Calculated properties

Σ3 (112)[1-10] symmetric tilt CSL boundary in CsCl-type IrAl with Al substituted by S, substituting for Al 1.1 Å from the boundary plane, one solute atom per 0.88 nm²
functional: r2SCAN
remark: not checked against measurements
impurity segregation energy with respect to a substitutional lattice site in bulk IrAl (negative if bound): -1.53 eV

amorphous In-Ga-Zn oxide (In:Ga:Zn = 1:3:6), O atom (bonded to 2 Ga and 1 Zn at 1.87 to 1.97 Å), defect-free, quenched sample 7
functional: r2SCAN with semicore states
remark: such values missed their lab check; a learned potential made the glass; the sign means little, as η is near 1
C_Q(¹⁷O): 3.94 MHz

monoclinic ZrO2, Mo_Zr, in its lowest form at each charge
functional: DD-r2SCAN
remark: not checked against measurements
defect relaxation volume for q = 0: -3.4 Å^3

gas-phase ion-pair formation e⁻ + Mo(CO)5(SMe2) → Mo(CO)5⁻ + Me2S⁺ + e⁻
functional: B2GP-PLYP-D3(BJ)//ωB97X-D3(BJ)
remark: not checked against measurements
thermochemical threshold at 0 K: 8.15 eV

W-site Hf in amorphous Ru46W28N26, mean over sites
functional: r2SCAN
remark: not checked against measurements; a learned potential made the glass; only 2 sites gave a value
substitution energy relative to bulk Hf and bulk W: -2.03 eV

Ti2N (P4_2/mnm), I bound to the N vacancy, I next to 8 Ti and 3 N, host Ti displaced off the lattice sites
functional: r2SCAN
remark: rough, from a coarse k-mesh
relaxation volume: 20.2 Å^3

gaseous HfCp2F2, name: bis(cyclopentadienyl)difluorohafnium
functional: G0W0@ωB97X-D3(BJ)//ωB97X-D3(BJ)
remark: not checked against measurements
binding energy of occupied level 19, counted from the highest, with levels of like energy grouped: 33.8 eV

gas-phase protolysis MnCp2 + PH3 → Mn(PH2)Cp + CpH
functional: PW6B95-D3(BJ)//ωB97X-D3(BJ)
remark: the same calculation in ωB97M-V missed its lab check on activation energies; a ground state's spin is unsure
activation enthalpy at 298 K (from separated reactants, sextet path): 94.6 kJ/mol